Simulation summary

According to r2SCAN meta-GGA, a Ga atom (bonded to 4 O; 2.74 Å from the defect) at interstitial H (charge -1; as H on metal; nearest metals In at 1.8 Å, Zn at 1.9 Å, Ga at 2.7 Å, Zn at 2.8 Å and In at 3.6 Å) in amorphous In-Ga-Zn oxide (In:Ga:Zn = 2:1:2) (remark: not checked against measurements; a learned potential made the glass; usually not the lowest form at this charge; includes a lasting rearrangement of the glass; without the cell's charged background, about 0.2 eV higher per unit of positive charge; with the core hole its sign may differ) has a Ga 1s binding energy shift in the initial-state approximation, relative to the Ga mean in the pristine film of 0.06 eV and an initial-state Ga 1s core-level binding energy shift relative to the same atom in the defect-free structure of -0.02 eV. At the DFT (PBEsol) level, ZnS, layered hexagonal structure, planar layers (constrained) (cell relaxed to zero stress) (remark: not checked against measurements) shows a total energy difference with respect to the wurtzite phase of 341.2 meV per formula unit.